Calculated properties

Task: estimate the HSE result for a carbon interstitial defect (C_i) in m-zirconium(IV) oxide (charge -1, spin 1/2, about C1 symmetry, nucleus: Zr with 7 O at 2.13 to 2.33 Å and 1 C at 2.19 Å, 2.19 Å from the atom with the most spin) (remark: this charge is never the stable one; the isotropic part lacks core polarization).
Answer: ⁹¹Zr dipolar hyperfine term T (A∥ = a_iso + 2T) -3.39 MHz

Q: What does PBEsol on HSE06 geometries give for a zirconium monovacancy (VZr) in hafnium zirconate (Pc) (polar orthorhombic phase, Hf and Zr in alternate (001) planes, charge -3, spin 1/2, about C1 symmetry, nucleus: Zr with 7 O at 2.03 to 2.28 Å, 3.2 Å from the atom with the most spin) (remark: this charge is never the stable one; the isotropic part lacks core polarization)?
A: The ⁹¹Zr dipolar hyperfine term T (A∥ = a_iso + 2T) is -0.16 MHz.